Calculated properties

calcium manganese nickel phosphide (CaMnNiP₂) in I4̄m2 by r2SCAN => Im ε_inter at ħω = 3 eV 10, Im ε_inter at ħω = 5 eV 8.0
Ti₆GeN in R3̄m by r2SCAN => Im ε_inter at ħω = 0.5 eV 37, Im ε_inter at ħω = 0.75 eV 35, Im ε_inter at ħω = 1 eV 32, Im ε_inter at ħω = 1.25 eV 27, Im ε_inter at ħω = 1.5 eV 27, Im ε_inter at ħω = 2 eV 31
ScRh3P2 in C2/m by r2SCAN => Im ε_inter at ħω = 3 eV 16, Im ε_inter at ħω = 5 eV 8.6
holmium nickel borocarbide (HoNi₂B₂C) in I4/mmm by r2SCAN => Im ε_inter at ħω = 3 eV 12, Im ε_inter at ħω = 5 eV 5.5
calcium nickel zinc antimonide (Ca₂Ni₄ZnSb₃) in P4̄m2 by r2SCAN => Im ε_inter at ħω = 0.5 eV 61, Im ε_inter at ħω = 0.75 eV 28, Im ε_inter at ħω = 1 eV 23, Im ε_inter at ħω = 1.25 eV 17, Im ε_inter at ħω = 1.5 eV 16, Im ε_inter at ħω = 2 eV 12
Ca2Au3Ga in Cm by r2SCAN => Im ε_inter at ħω = 3 eV 7.6, Im ε_inter at ħω = 5 eV 5.6
Pd₂Bi intermetallic in Cmc2₁ by r2SCAN => Im ε_inter at ħω = 3 eV 10, Im ε_inter at ħω = 5 eV 7.6
barium palladium copper phosphide (Ba₂Pd₆CuP) in R3̄m by r2SCAN => Im ε_inter at ħω = 3 eV 10, Im ε_inter at ħω = 5 eV 5.3
calcium palladium silver antimonide (Ca₂Pd₃AgSb₄) in P4̄m2 by r2SCAN => Im ε_inter at ħω = 0.5 eV 86, Im ε_inter at ħω = 0.75 eV 44, Im ε_inter at ħω = 1 eV 34, Im ε_inter at ħω = 1.25 eV 23, Im ε_inter at ħω = 1.5 eV 13, Im ε_inter at ħω = 2 eV 6.1
Mg3Au2Zn2P4 in P-3m1 by r2SCAN => Im ε_inter at ħω = 3 eV 15, Im ε_inter at ħω = 5 eV 12
hafnium iridium silicide (HfIr₂Si₂) in I4/mmm by r2SCAN => Im ε_inter at ħω = 0.5 eV 19, Im ε_inter at ħω = 0.75 eV 21, Im ε_inter at ħω = 1 eV 23, Im ε_inter at ħω = 1.25 eV 24, Im ε_inter at ħω = 1.5 eV 23, Im ε_inter at ħω = 2 eV 15
Y2TeSe in R3m by r2SCAN+rVV10 => Im ε_inter at ħω = 3 eV 4.4, Im ε_inter at ħω = 5 eV 6.7